Calculated properties

r²SCAN+rVV10 run on Sn2SCl2 (P21/m) finished: avg. Bader vol. (Sn) = 26.5 Å3, avg. Bader vol. (S) = 31.1 Å3, avg. Bader vol. (Cl) = 26.8 Å3
r2SCAN run on Sr2CaCu4O8 (Cmmm) finished: avg. Bader vol. (Sr) = 16.3 Å3, avg. Bader vol. (Ca) = 10.9 Å3, avg. Bader vol. (Cu) = 10.8 Å3, avg. Bader vol. (O) = 12.7 Å3
r²SCAN+rVV10 run on KH2SI (Pmma) finished: avg. Bader vol. (K) = 23.1 Å3, avg. Bader vol. (H) = 7.0 Å3, avg. Bader vol. (S) = 34.3 Å3, avg. Bader vol. (I) = 58.5 Å3
r2SCAN run on YNi2AsN (Cmcm) finished: avg. Bader vol. (Y) = 13.4 Å3, avg. Bader vol. (Ni) = 11.8 Å3, avg. Bader vol. (As) = 17.6 Å3, avg. Bader vol. (N) = 12.6 Å3
r²SCAN+rVV10 run on C16H16N2O2S (P-1) finished: avg. Bader vol. (C) = 9.8 Å3, avg. Bader vol. (H) = 6.1 Å3, avg. Bader vol. (O) = 15.8 Å3, avg. Bader vol. (N) = 12.8 Å3, avg. Bader vol. (S) = 30.8 Å3
r2SCAN run on ScZrPdCu (F-43m) finished: avg. Bader vol. (Sc) = 11.0 Å3, avg. Bader vol. (Zr) = 15.2 Å3, avg. Bader vol. (Pd) = 25.1 Å3, avg. Bader vol. (Cu) = 19.7 Å3
r2SCAN run on PuPt2GeH (Cmcm) finished: avg. Bader vol. (Pu) = 20.4 Å3, avg. Bader vol. (Pt) = 20.9 Å3, avg. Bader vol. (Ge) = 13.6 Å3, avg. Bader vol. (H) = 4.0 Å3
r2SCAN run on Au5AlSn4 (P-1) finished: avg. Bader vol. (Au) = 25.1 Å3, avg. Bader vol. (Al) = 8.3 Å3, avg. Bader vol. (Sn) = 20.5 Å3
r2SCAN run on NaPa2UO8 (F222) finished: avg. Bader vol. (Na) = 7.4 Å3, avg. Bader vol. (Pa) = 15.0 Å3, avg. Bader vol. (U) = 14.9 Å3, avg. Bader vol. (O) = 12.7 Å3
r2SCAN run on Sc3Ni4Ge4 (Immm) finished: avg. Bader vol. (Sc) = 11.0 Å3, avg. Bader vol. (Ni) = 14.9 Å3, avg. Bader vol. (Ge) = 18.8 Å3
r2SCAN run on LaAu4Ga (Cmcm) finished: avg. Bader vol. (La) = 20.6 Å3, avg. Bader vol. (Au) = 22.2 Å3, avg. Bader vol. (Ga) = 13.6 Å3
r²SCAN+rVV10 run on Cs2SrPaSe4 (P2/m) finished: avg. Bader vol. (Cs) = 39.0 Å3, avg. Bader vol. (Sr) = 19.6 Å3, avg. Bader vol. (Pa) = 22.2 Å3, avg. Bader vol. (Se) = 40.0 Å3